[r²SCAN+rVV10] isolated Sb adatom at the B-type step (triangular microfacet) on Hf(0001) (remark: not checked against measurements; the slab's magnetism may be an artefact): adsorption energy at the step foot, relative to the free atom (negative = bound) = -5.418 eV
[rev-vdW-DF2] reaction AlH2(N(CH3)2)* → AlH2* + N(CH3)2* on Al/Cu-terminated θ-CuAl2(101) (remark: this method missed its lab check): reaction barrier measured from the adsorbed reactant = 0.73 eV, saddle-point energy with respect to the gaseous reactant = -1.27 eV
[HSE06 on r²SCAN geometries] Si (Fd-3m), Ag on an interstitial site at the Shockley partial with a 90° angle between Burgers vector and dislocation line, Burgers vector 1/6⟨112⟩, line along ⟨110⟩, glide plane (111), core structure: glide set, with the double-period reconstruction, one defect per 15.4 Å of line (remark: not checked against measurements): thermodynamically stable defect charge state at the core, midgap Fermi level = 1 e, stable q (bulk site, E_F − E_V = E_g/2) = 1 e, ε(+1/0) − E_VBM,bulk at the core = 0.89 eV
[optB88-vdW on rev-vdW-DF2 geometries] clean h-La2O3(0001) surface, ordered monolayer of the carboxylic acid C9H18O2 (R-COOH → RCOO* + H*, R = octyl, H* on a surface anion) (remark: this kind of calculation missed its lab check; at one density or more, includes a rearrangement of the surface): coverage Γ of lowest E per molecule (tested at 2.99, 3.74 and 4.99) = 3.74 molecules/nm²
[transition-state theory on rev-vdW-DF2//r²SCAN+rVV10] β-ZrF4(100) with one added ZrF4 unit, ligand transfer F* + AlCl(CH3)2 → Cl* + AlF(CH3)2, which hands Cl to the added Zr atom (originally bonded to 6 F), 1.54 nm² cell (remark: r2SCAN+rVV10 missed its lab check on barriers; a higher saddle may lie on the way; a lower path may exist; the products lie above the transition state; the saddle may be that of another motion): log10 of the rate constant (s⁻¹) from the adsorbed state at 150 °C = 8.6, log10 of the rate constant (s⁻¹) from the adsorbed state at 250 °C = 9.5, log10 of the rate constant (s⁻¹) from the adsorbed state at 350 °C = 10.0
[RPBE on r²SCAN geometries] TiSi (Pnma), V migration by the interstitial mechanism, axes b < c < a (remark: not checked against measurements): migration energy along [010] = 0.44 eV, migration energy for three-dimensional diffusion = 0.65 eV, solution energy at the highest saddle point, relative to bulk V = 4.83 eV
[PBEsol on r²SCAN geometries] an extra Bi atom in amorphous Ti38B25N37, relaxed from the largest voids, mean over sites (remark: the same calculation in r2SCAN missed its lab check; a learned potential made the glass; other atoms move most in some hops; single hops understate the barrier to diffusion): activation energy of the lowest-barrier elementary jump = 3.00 eV, dissolution energy at the saddle point of the lowest-barrier hop, relative to bulk Bi = 5.74 eV
[LAK with a full core hole on r²SCAN geometries] amorphous In-Ga-Zn-O (In:Ga:Zn = 2:3:1), O atom (neighbours Ga at 1.83 Å (which has 4 O), In at 2.07 Å (6 O), In at 2.19 Å (5 O)), melt-quench model no. 6, without defects, 1 eV smearing, energy calibration from the experimental ZnO peak position (remark: not checked against measurements; a learned potential made the glass): X-ray absorption cross-section σ at O K-edge peak 1 of 4 = 1.01 Mb, O K-edge absorption cross section at the 2nd of 4 peaks = 0.68 Mb, O K-edge XANES intensity at the top of peak 3 of 4 (as a cross section) = 0.52 Mb, absolute height of the 4th of 4 oxygen K-edge XAS peaks = 0.49 Mb
[ωB97M-V//r²SCAN+rVV10] bare (010) face of alpha-phase MoO3, ligand transfer O* + WOF4 → O-WOF3* + F*, which hands F to a top Mo atom (originally bonded to 6 O), cell area 1.29 nm² (remark: not checked against measurements; the slab may be too thin): adsorption energy E_ads prior to reaction, with negative values for exothermic adsorption = -0.64 eV, reaction energy referenced to the separated reactants = 0.41 eV, reaction energy from the separated reactants to the product, at the best site found = 0.23 eV
[r2SCAN] regular Si-O bond near the interface of HfO2/nitrided SiO2 on Si(001), 1.4 Å into the amorphous SiO2 from interface 2, the first interface of SiO2 with HfO2, total charge 0, reaction: Si-O + H2O → Si-OH + H-O (remark: one path at one site in one model; the reactants have a lower arrangement; not checked against measurements): IS energy referenced to the separated reactants, neutral site and gas-phase H2O = -0.25 eV
[r2SCAN] amorphous gallium zinc oxide (Ga:Zn = 1:5 in atomic ratio) with interstitial oxygen, where at net charge 0 the defect is a peroxide dumbbell, its two O ends bound to Zn at 1.93/2.08 Å and 1.94/1.98 Å respectively (remark: a learned potential made the glass; not checked against measurements, and a related check on crystals missed; one site in one model; includes a lasting rearrangement of the glass): (0/-2) CTL above the VBM = 0.28 eV
[r2SCAN] amorphous In-Ga oxide (In:Ga = 3:1), O atom (bonded to 3 In and 1 Ga at 1.91 to 2.49 Å), defect-free, quenched sample 6 (remark: such values missed their lab check; a learned potential made the glass): ¹⁷O quadrupole coupling constant (C_Q) = -1.09 MHz, η_Q = 0.71
[DD-PBE0 on HSE06 geometries] HfZrO4 (Pc), Al_Hf-La_Zr complex, polar o-phase, (001) planes stacked Hf/Zr/Hf/Zr, q = -1, spin state S = 1/2, local symmetry ~C1 (remark: this charge is never the stable one): combined contribution of all aluminum atoms to the net spin magnetisation = -0.01 electrons, combined contribution of all hafnium atoms to the net spin magnetisation = 0.00 electrons, combined contribution of all lanthanum atoms to the net spin magnetisation = 0.01 electrons, combined contribution of all oxygen atoms to the net spin magnetisation = 1.02 electrons, combined contribution of all zirconium atoms to the net spin magnetisation = -0.02 electrons
[ωB97M-V/SMD//B3LYP-D4] the aqueous oxidation of the Si-Ge bond of SiH(OH)2-GeH3 (a cluster model of SiGe) by H2O2 with NH3, 3 further explicit waters, etchant at 1 mol/L, its parts already together, multistep oxidation (remark: this method missed its lab check; the change with temperature is unreliable; ωB97M-V's barriers for Ge and SiGe are far above those from measured etch rates): ΔG‡(80 °C, largest rise from reactants or any earlier minimum) = 63.2 kJ mol⁻¹, log10 of the reaction rate per bond in 1/s from the Eyring equation at 80 °C with the preassociated etchant complex at 1 M = 3.5
[HSE06 at r²SCAN's lattice] InP, P_In-H_i complex, charge state +1, C_3v symmetry (remark: further local modes may be missing): H–P bond length at the defect (64-site supercell, single k-point) = 1.427 angstrom, mean P–P distance (defect P to 3 neighbours, 64-site cell, 1 k-point) = 2.273 angstrom
[r²SCAN with HSE06 band edges + a polaron self-interaction correction] YAG (Y3Al5O12) (Ia-3d), Be_Al, 24d site, 4-fold O coordination, mean distance 1.77 Å (remark: the host's gap may be too narrow; the carriers probably lie mostly on the host's atoms; this method missed its lab check): (0/-1) CTL above the VBM = 1.65 eV, (0/-1) CTL below the CBM = 4.60 eV
[r²SCAN on r²SCAN+rVV10 geometries] C-type (bixbyite) In2O3(111) without adsorbates, reacted WF6 (split into F5W (on In and O) and F (on In)), adsorbed at a surface density of 0.56 × 10¹⁴ per cm² (remark: other products may be lower): adsorbate-induced vacuum level shift relative to the adsorbate-free surface = 0.42 eV
[HSE06 on r²SCAN geometries] TaB2 (P6/mmm), vacancy-assisted Ru migration, substituting for Ta, as a complex with a vacant Ta site (remark: not checked against measurements; a hybrid on so coarse a k-mesh is unreliable in a metal; activation energies built on it missed their lab check): in-plane migration barrier, (001) plane = 4.90 eV
[HSE06 ΔSCF on r²SCAN geometries] Ga-Zn-O in the amorphous phase (Ga:Zn at. ratio 5:1), metal atom (of those within 4 Å) whose 1s level changes most at an O vacancy (charge +2) (remark: not checked against measurements; a learned potential made the glass; most sites include a lasting rearrangement of the glass): Zn 2p binding energy shift scatter (1σ, 7 sites where the selected atom is Zn) = 0.46 eV
[RPBE] single tin atom on the ruthenium (0001) surface covered by a full monolayer of hydrogen at fcc hollow sites, not reacted with the substrate (remark: the same calculation in r2SCAN+rVV10 missed its lab check; includes the adatoms' reaction with the surface's H): energy released on adsorbing a free atom from vacuum (positive if exothermic) = 2.79 eV
[r2SCAN] amorphous In-Ga-Zn-O (In:Ga:Zn = 1:1:2), Ga atom (bonded to 4 O; 3.34 Å from the defect) (the lower in coupling of 2 such) at an O vacancy (charge +2; the missing O was bonded to 2 In and 1 Ga; nearest metals In at 2.3 Å, In at 2.3 Å, Ga at 3.2 Å, Ga at 3.3 Å and Ga at 3.3 Å) (remark: such values missed their lab check; a learned potential made the glass; includes a lasting rearrangement of the glass): C_Q (e²qQ/h) of ⁷¹Ga = 12.9 MHz, η_Q = 0.63
[r²SCAN+rVV10] clean Au(111) slab, etch step Cl2(g) → Cl (on 2 Au) + Cl (on 3 Au) (Cl2 breaking its Cl-Cl bond), cell area 1.16 nm² (remark: not checked against measurements): reaction energy referenced to the separated reactants = -2.70 eV
[r²SCAN ΔSCF on r²SCAN+rVV10 geometries] fluorinated wurtzite ZnO(10-10) with 11.9 F per nm², surface F atom (bonded to Zr of the adsorbate; 0.1 Å below the adsorbate-free surface's top heavy atom; one of 2 alike) beside reacted ZrCl4 (split into Cl3F2Zr (with F2 from the slab, on O and Zn) and Cl (on Zn)), adsorbed at a surface density of 0.75 × 10¹⁴ per cm² (remark: its lab check passed, but had no case like this; the surface is metastable, as it has a lower form; other products may be lower): E_B(F 1s) (adsorbate-free surface E_vac = 0, calibrated to one experimental line) = 691.26 eV
[r2SCAN] amorphous In-Ga-Zn-O (In:Ga:Zn = 5:1:6), O atom (bonded to 1 Ga and 3 Zn at 1.90 to 2.04 Å), sample 5, generated by quenching, no defect introduced (remark: such values missed their lab check; a learned potential made the glass): ¹⁷O quadrupole coupling constant (C_Q) = -2.51 MHz, η_Q = 0.51